Computed values

BiF6K2Rb (R3), +2% biaxial strain in the (11-20) plane
functional: PBEsol
static dielectric constant: 6.5

NbMo2C (Cmcm), on the lattice of NbV2C
functional: r²SCAN
lowest optical phonon at the zone centre (negative if imaginary): 171.2 cm⁻¹

wurtzite-stannite CdCu2S4Si, at 5 GPa
functional: r²SCAN
static dielectric constant: 8.9

half-Heusler CoSnTa (F-43m)
functional: PBEsol
calculated smallest direct gap: 1.481 eV

AuCu2S4Si (I-42m)
functional: LDA
formation energy: -0.44 eV per atom

B2FeW2 (Immm)
functional: PBEsol
density of states within about 0.2 eV of the Fermi level: 0.537 states/eV per atom
shear modulus (Hill average): 214.8 GPa
Young's modulus (Hill average): 538.3 GPa
Poisson's ratio (Hill average): 0.253
longitudinal speed of sound in a polycrystal: 6.675 km/s
transverse speed of sound in a polycrystal: 3.837 km/s

Ta5Ti (C2/m)
functional: MACE-MPA-0 (machine-learned potential)
lowest optical phonon at the zone centre (negative if imaginary): 65.02 cm⁻¹

RuY (Pm-3m)
functional: PBEsol+DMFT
largest lasting moment of a d shell in the paramagnet: 0.105 μB
largest instantaneous moment of a d shell: 1.438 μB
mass enhancement of the quasiparticles: 1.127

Al2CdIn2O8Zn (Cm)
functional: optPBE-vdW
remark: doubtful
hole mass (harmonic mean over directions): 1.438 m_e

CrB-type NbB (Cmcm), -0.8% biaxial strain in the (001) plane
functional: AM05
density of states within about 0.2 eV of the Fermi level: 0.230 states/eV per atom
mean Fermi velocity: 6.086 10⁵ m/s
energy relative to the unstrained cell: 2.856 meV/atom
mean in-plane stress, positive in tension: -5.046 GPa

GaLu2N5Y2 (R-3m)
functional: PBEsol
bulk modulus: 182 GPa

Na2RbSc3Se6 (Cm)
functional: r²SCAN
volume: 25.2 Å³ per atom